With RPBE on r2SCAN geometries, we obtain for the Ge_N defect in hexagonal Ta5N6 (P6_3/mcm) (remark: not checked against measurements) a solution energy of Ge relative to bulk Ge and N2 of 4.57 eV.

Calculations on interstitial H in amorphous In-W oxide (In:W = 5:1) (165-atom sample no. 5, Fermi level at the conduction band minimum, against ½H2) with DD-PBE0 (remark: a learned potential made the glass; the activation energy is too high, to judge by measurements on In-Ga-Zn oxides) yield an E_f + Em (lowest formation energy, long-range migration barrier), q = +1 of 0.71 eV.

With GGA-PBEsol, we obtain for the tetragonal (P42/nmc) phase of Hf0.5Zr0.5O2 doped with Sr on 3.12% of cation sites, with 1.56% of the O sites vacant for charge compensation (0% biaxial strain relative to the polar phase's (111) plane, lowest-energy orientation for this phase, one Zr16Hf15SrO63 SQS cell) (remark: the same calculation in r2SCAN+rVV10 missed its lab check) a relative energy (polar Pca2_1 film = 0) of 36.2 meV per formula unit.

With HSE06, we obtain for Si on Hf's site next to interstitial Cu in monoclinic HfO2 (P21/c) (charge +2, spin 1/2, about C1 symmetry, nucleus: O with 1 Si at 1.84 Å, 1 Cu at 1.91 Å and 2 Hf at 2.40 to 2.42 Å, 1.91 Å from the atom with the most spin) a p-orbital spin population in the atom's PAW sphere of 0.082 electrons.

Calculations on the reaction Ru(C2H5)Cp(CO)2* → Ru(cyclo[CCHCHCHCH])(C2H5)(CO)2* + H* on Ru(10-15) precovered with 8.9 O per nm² (1.69 nm² cell) with harmonic transition-state theory on optB88-vdW//rev-vdW-DF2 (remark: the same calculation in rev-vdW-DF2 missed its lab check on clean surfaces' barriers; the layer has a lower arrangement that the search missed; the layer rearranges into a higher form than its reference, and a lower one may exist; the search may have missed a lower arrangement of the layer; may be too fast, as any rise to the separated fragments isn't counted) yield a log10(reaction probability per collision from the gas) at 300 °C, site blocking by the layer ignored of 0.0.

With HSE06 on r2SCAN geometries, we obtain for InSb (F-43m) with C on 6.25% of the In sites (9.0×10²⁰ cm⁻³) (periodic array of neutral dopants, at the undoped r2SCAN+rVV10 lattice, no spin-orbit coupling) (remark: not checked against measurements; its carriers are neither clearly free nor bound) a VBM energy of the doped crystal relative to the pristine VBM, after alignment at the host cores of -0.052 eV, a band-unfolding weight of the VBM state of 89 % and a proportion of the VBM wavefunction residing on C of 1.1 %.

With ωB97M-V/SMD//B3LYP-D4, we obtain for the second transition state in the aqueous cleavage of the Si-C bond of Si(OH)2F-CH2SiH3 (a cluster model of SiC or SiCO) by F⁻ with NH4⁺ (3 further explicit waters, etchant at 1 mol/L, its parts already together, associative path; at this point: Si-C breaks and H transfer) a Si(central)–C(leaving) Wiberg index of 0.15, a partial charge on the central Si from IAO population analysis of 2.01 e and an IAO charge on the leaving C of -1.21 e.

With r2SCAN+rVV10, we obtain for Ti-doped t-Hf0.25Zr0.75O2 (P42/nmc, 6.25% Ti on cation sites) (zero external stress, random alloy modelled by one Zr23Hf7Ti2O64 SQS) (remark: not checked against measurements) a shortest axis of the pseudocubic unit cell of 5.064 Å, an intermediate pseudocubic lattice parameter of 5.064 Å and a longest edge of the pseudocubic cell of 5.203 Å.

With HSE06 + one-dimensional multiphonon theory, we obtain for the C_i–Te_Si center in diamond cubic Si (total magnetic moment 1 μB for q = +1 and 0 μB for q = 0) (remark: from an extrapolated curve; other routes probably dominate; such values missed their lab check badly, and real capture can be far faster) a direct multiphonon-emission cross section for valence-band hole capture at room temperature, q = 0 of 9.3e-21 cm², a direct multiphonon-emission cross section for valence-band hole capture at 150 K, q = 0 of 2.5e-22 cm², a direct multiphonon-emission cross section for valence-band hole capture at 450 K, q = 0 of 1.4e-19 cm², a hole capture coefficient Cp at room temperature by direct multiphonon capture, initial charge state 0 of 1.4e-13 cm³/s and an activation energy of the hole capture cross section near 300 K for charge state 0 of 0.17 eV.

Calculations on an individual Si atom on the (100) surface of Ta with transition-state theory on PBEsol with r2SCAN+rVV10's prefactor (remark: the same calculation in r2SCAN+rVV10 missed its lab check on barriers) yield a single-path hopping rate in the most favourable direction at 25 °C of 1.8e-27 s⁻¹, a single-path hopping rate in the most favourable direction at 100 °C of 1.7e-19 s⁻¹, a single-path hopping rate in the most favourable direction at 250 °C of 2e-10 s⁻¹ and a single-path hopping rate in the most favourable direction at 400 °C of 2.2e-05 s⁻¹.

Calculations on the reaction Al(N(CH3)2)3* → Al(N(CH3)2)2* + N(CH3)2* on Al-terminated θ-CuAl2(001) precovered with 2.2 Me-amd per nm² (1.83 nm² cell, Me-amd: N,N'-dimethylacetamidinate) with rev-vdW-DF2 (remark: this method missed its lab check on clean surfaces' barriers; the layer has a lower arrangement that the search missed; the layer rearranges into a higher form than its reference, and a lower one may exist; any barrier to entering the layer is left out) yield an ETS − E(gas-phase reactant) of -0.70 eV.

With r2SCAN ΔSCF on r2SCAN+rVV10 geometries, we obtain for a Si atom (in C5H14OSbSeSi; bonded to 3 C and Se) of the adsorbed product of the step O-Sb(OEt)2* + Se(SiMe3)2 → O-Sb(OEt)(Se(SiMe3))* + SiMe3(OEt) (earlier: Sb(OEt)3 binds at O-H and loses OEt as EtOH) on α-cristobalite SiO2(101) surface with 4.9 single silanol groups per nm² (adsorbed at a surface density of 0.61 × 10¹⁴ per cm²) (remark: its lab check passed, but had no case like this; the product may have lower forms) an initial-state contribution to the substrate-referenced silicon 2p3/2 binding-energy shift of -1.80 eV.

Calculations on a Ga atom (bonded to 4 O; 3.74 Å from the defect) at an O vacancy holding two H (charge 0; as two H on metals; the missing O was bonded to 2 In, 1 Ga and 1 Zn; nearest metals In at 2.0 Å, In at 2.2 Å, Ga at 2.3 Å, Zn at 2.8 Å and Ga at 3.3 Å) in amorphous indium gallium zinc oxide with an atomic ratio of In:Ga:Zn = 3:1:2 with r²SCAN (remark: such values missed their lab check; a learned potential made the glass; includes a lasting rearrangement of the glass) yield a ⁷¹Ga NMR quadrupolar coupling parameter C_Q of -10.0 MHz and a quadrupolar asymmetry parameter ηQ of 0.59.

With r²SCAN, we obtain for an O atom (bonded to 2 Ga and 1 Zn; 3.02 Å from the defect) at an O vacancy with one H 4.1 Å away (charge -1; as H on metal; the missing O was bonded to 2 Ga and 1 Zn; the metals nearest to the vacant site are Zn at 1.3 Å, Ga at 1.4 Å, Ga at 2.5 Å, Ga at 3.3 Å and Ga at 3.7 Å) in amorphous Ga-Zn-O with Ga:Zn = 2:1 (remark: not checked against measurements; a learned potential made the glass; metals trap two of the electrons; includes a lasting rearrangement of the glass; without the cell's charged background, about 0.2 eV higher per unit of positive charge; with the core hole its sign may differ) an O 1s BE shift (initial state only) vs. mean O BE of the defect-free film of 0.13 eV and a change in the atom's initial-state O 1s binding energy on introducing the defect of -0.62 eV.

Calculations on wurtzite GaN alloyed with Zn and Zr at 16.7% and 16.7% of the cation sites, respectively (biaxially strained (+2%) (0001) film, single Ga32Zn8Zr8N48 SQS, coherent polarization reversal through the layered hexagonal phase) with r²SCAN (remark: not checked against measurements) yield a switching barrier Eb of 281.8 meV per formula unit, a ΔE(reversed − initial), same dopant site occupancy of -3.1 meV per formula unit and a spontaneous polarization Ps (half the switched charge along c) of 111.8 μC/cm2.

With r2SCAN molecular dynamics, we obtain for the recoil ejection of GaCl from the surface of initially bare GaAs(110), then modified (added Cl: 3.0 per nm²) (kick along the outward normal to the group GaCl as a whole with ligands that it shared with its neighbours, which has 3 Ga-As and 1 Cl-Ga bonds to the surface and whose Ga lies 1.91 Å below the highest atom, 1.35 nm² cell at 0 K, one trajectory after a recoil of 5.882 eV) a ΔPE at 16.54 fs of 1.01 eV, a ΔPE at 35.43 fs of 2.29 eV, a ΔPE at 59.98 fs of 2.81 eV, a ΔPE at 88.41 fs of 3.27 eV, a ΔPE at 125.55 fs of 3.72 eV and a ΔPE at 172.67 fs of 4.18 eV.